DFT results

Compound	Symmetry	System	Theory	Result
AlB2-type MgB<sub>2</sub>	-	-1.5% strain along [11-20], no Poisson relaxation	PET-OMat-S (machine-learned potential)	E(ε) − E(0) 3.033 meV/atom; uniaxial normal stress (compression negative) -6.661 GPa
γ-TiAl	P4/mmm	+1.5% biaxial strain in the (001) plane	PET-MAD-S 1.6 (machine-learned potential)	E(ε) − E(0) 3.421 meV/atom; average in-plane stress (σ<sub>xx</sub> + σ<sub>yy</sub>)/2 (tensile > 0) 2.248 GPa
Ba<sub>2</sub>CuO<sub>2</sub>Cl	No. 166	+1% [0001] uniaxial strain	DFT-PBEsol	E(ε) − E(0) 0.283 meV/atom; uniaxial normal stress (compression negative) 0.471 GPa
zinc blende AlP	-	+2% [111] uniaxial strain	GFN1-xTB (tight binding)	E(ε) − E(0) 3.119 meV/atom; uniaxial normal stress (compression negative) 2.311 GPa
MgHgS2	P-4m2	+1% biaxial strain in the (001) plane	DFT (LDA)	E(ε) − E(0) 0.677 meV/atom; average in-plane stress (σ<sub>xx</sub> + σ<sub>yy</sub>)/2 (tensile > 0) 0.469 GPa
rock salt PbSe	-	+4.5% strain along [001], no Poisson relaxation	DFT (LDA)	E(ε) − E(0) 21.41 meV/atom; uniaxial normal stress (compression negative) 5.134 GPa
ordered Sn<sub>0.25</sub>Si<sub>0.75</sub>	No. 115	-0.75% isotropic strain within the (001) plane	PET-OMat-S (machine-learned potential)	E(ε) − E(0) 0.956 meV/atom; average in-plane stress (σ<sub>xx</sub> + σ<sub>yy</sub>)/2 (tensile > 0) -0.857 GPa
sinoite (Si<sub>2</sub>N<sub>2</sub>O)	-	+3% [010] uniaxial strain	DFT-PBEsol	E(ε) − E(0) 7.031 meV/atom; uniaxial normal stress (compression negative) 6.546 GPa